Calculated properties

At the DFT (r2SCAN) level, a (101)-oriented WTaSi4 surface (P4/mmm) shows a workfunction of 5.04 eV.

According to DFT (r2SCAN), a (112)-oriented Ir2Si surface (Pnma) has a workfunction of 4.97 eV.

At the DFT (r2SCAN) level, a (101)-oriented MoHfSi surface (Pnma) shows a workfunction of 3.85 eV.

According to DFT (r2SCAN), a (213)-oriented InTaRh2 surface (I4/mmm) has a workfunction of 4.50 eV.

According to DFT (r2SCAN), the (0001) surface of Hg2TiTeS (P-3m1) has a workfunction of 5.75 eV.

At the DFT (r2SCAN) level, the (0001) surface of VRu3Ir3 (P63/m) shows a workfunction of 5.16 eV.

At the DFT (r2SCAN) level, a (10-13)-oriented Pd5Ca surface (P6/mmm) shows a workfunction of 4.39 eV.

According to DFT (r2SCAN), a (10-12)-oriented Ti2HfAgSe6 surface (P-31m) has a workfunction of 5.12 eV.

At the DFT (r2SCAN) level, a (0001)-oriented Au4Ta3Ti6C6 surface (R-3m) shows a workfunction of 3.85 eV.

At the DFT (r2SCAN) level, a (010)-oriented CuNi2La2 surface (Cmcm) (nonmagnetic calculation) shows a workfunction of 2.36 eV.

At the DFT (r2SCAN) level, a (001)-oriented CuLaSb2 surface (P4/nmm) shows a workfunction of 5.09 eV.

At the DFT (r2SCAN) level, a (10-11)-oriented Chevrel-phase Mo3Se4 surface shows a workfunction of 5.30 eV.

According to DFT (r2SCAN), the (221) surface of ScCo2Sb (Fm-3m) has a workfunction of 3.38 eV.

At the DFT (r2SCAN) level, the (001) surface of Tc2Si (I4/mmm) shows a workfunction of 4.92 eV.

According to DFT (r2SCAN), a (201)-oriented Ni2Mg3 surface (P4/mbm) (nonmagnetic calculation) has a workfunction of 3.57 eV.

At the DFT (r2SCAN) level, a (110)-oriented L12 AlPt3 surface shows a workfunction of 4.81 eV.